Computed values

Calculations on ordered Sr0.5Ca0.5Se (10-17) (No. 166) (half a layer of Sr termination above Se, from the bulk band edges) with HSE06 hybrid DFT yield an ionization potential of 4.65 eV.

Calculations on Ba2CoO4 (100) (No. 62) (O (out of BaO) termination above Ba (out of BaO) and Ba, from the bulk band edges) with r²SCAN+U yield an ionization potential of 3.92 eV.

With r2SCAN meta-GGA, we obtain for the (001) surface of SrNb2O6 (P21/c) (ending in 2 O over Sr, from the bulk band edges) an ionization potential of 6.86 eV.

Calculations on the (100) surface plane of foordite (SnNb2O6) (half a layer of Sn termination above O, from the bulk band edges) with HSE06 hybrid DFT yield an ionization potential of 5.50 eV.

With HSE06 hybrid DFT, we obtain for Y4N2Te3 (001) (No. 14) (Te termination above 2 Te, from the bulk band edges) an ionization potential of 5.58 eV.

Calculations on the (110) surface of In3AlSb4 (P-43m) (ending in In2Sb2 over InAlSb2, from the bulk band edges) with r²SCAN+rVV10 yield an ionization potential of 4.80 eV.

With HSE06 hybrid DFT, we obtain for MgSi2B12 (101) (No. 62) (B termination above SiB3, Mg, 2 B, 2 B, B, SiB3, Mg, 3 B, Si, B, 2 B, 2 B, 3 B and Si, from the bulk band edges) an ionization potential of 5.32 eV.

Calculations on Sr2C3 (010) (No. 43) (Sr termination above C, from the bulk band edges) with r2SCAN meta-GGA yield an ionization potential of 2.20 eV.

With HSE06 hybrid DFT, we obtain for the (001) surface of Sn3WO6 (C2/c) (ending in O over Sn, from the bulk band edges) an ionization potential of 6.31 eV.

Calculations on the (001) surface of Hf3GeO8 (I-42m) (ending in 2 O over HfGe, from the bulk band edges) with r2SCAN meta-GGA yield an ionization potential of 8.01 eV.

With r2SCAN meta-GGA, we obtain for Cu2Ga2Se3S (110) (No. 5) (Se termination above Ga, from the bulk band edges) an ionization potential of 5.15 eV.

Calculations on the (010) surface of perovskite BaZrS3 (Pnma) (ending in BaS over S, from the bulk band edges) with HSE06 hybrid DFT yield an ionization potential of 4.56 eV.

Calculations on cubic SrGeO3 (100) (GeO2 termination above SrO, from the bulk band edges) with r2SCAN meta-GGA yield an ionization potential of 6.66 eV.

Calculations on β-NaFeO2-type MgSnN2 (010) (MgSnN2 termination above MgSnN2, pattern: 1 of 2 that end so, from the bulk band edges) with r2SCAN meta-GGA yield an ionization potential of 5.61 eV.

Calculations on the (210) surface of antiperovskite Ca3SnO (Pm-3m) (ending in Ca2O over CaSn, from the bulk band edges) with HSE06 hybrid DFT yield an ionization potential of 2.54 eV.

Calculations on RbScO2 (0001) (No. 166) (half a layer of Rb termination above O, from the bulk band edges) with r2SCAN meta-GGA (remark: The ionisation energy lies outside the usual range, so it may be wrong) yield an ionization potential of 1.24 eV.